When H₃Te₂ (P1, No. 1) is calculated with rev-vdW-DF2, the atomic volume is 20.4 A^3/atom.
When Au₄MnSe₄ (I4̄2m, No. 121) (lattice parameters set to Au₄MnTe₄ values) is calculated with HSE06, the N(E) within ~0.2 eV of EF is 0.412 states/eV per atom, the DOS spin polarization near EF is 42.03 % and the largest single-site spin moment (m_max) is 4.463 Bohr magnetons.
We ran WC on TiFeGe (P6₃/mmc, No. 194) and found that its theoretical bandgap is 0.00 eV.
We ran mBEEF on FePtNiSi₃ (Pmm2, No. 25) and found that its atomic volume is 13.3 A^3/atom.
We ran LAK on B2 PdAl (Pm3̄m, No. 221) (+1.6% biaxial strain in (001), no Poisson relaxation) and found that its N(E) within ~0.2 eV of EF is 0.315 states/eV per atom, its mean magnitude of the group velocity on the Fermi surface is 10.76 10⁵ m/s, its strain energy is 6.631 meV per atom and its direction-averaged in-plane stress σip (positive for tension) is 4.427 GPa.
When Sc₃Mn₂Ag (P4/mmm, No. 123) is calculated with PET-OMat-S (machine-learned potential), the E_f is -0.07 eV/atom.
When B19 WIr (Pmma, No. 51) (+1.2% [001] uniaxial strain) is calculated with HSE06, the theoretical bandgap is 0.00 eV.
We ran rev-vdW-DF2 on WInOI4 (C2/m) (remark: doubtful: the average over energy may be far from the value at the Fermi level itself, and can even change the other way) and found that its N(E) within ~0.2 eV of EF is 0.697 states/eV per atom.